Simulation summary

r2SCAN predicts that near-interface Sb_Si in SiO2/4H-SiC (polar faces) (1.3 Å into the 4H-SiC from interface 2, the C face, (000-1), of 4H-SiC against SiO2, at a site bonded to 4 C) (remark: one site in one model; includes a wider rearrangement of the stack; not converged with the cell's size; the same calculation in HSE06 missed its lab check) has a defect level (+1/-1) above E_V of 4H-SiC of 1.77 eV.